Simulation summary

[TPSS] ZrIn₂Ga (space group I4/mmm), under 0.5 GPa pressure: density of states N(E) averaged over approximately E_F ± 0.2 eV = 0.302 states/eV per atom, mean Fermi velocity ⟨v_F⟩ = 7.230 10⁵ m/s
[OFR2] PdNiTe₄ (space group P2/m): density of states N(E) averaged over approximately E_F ± 0.2 eV = 0.487 states/eV per atom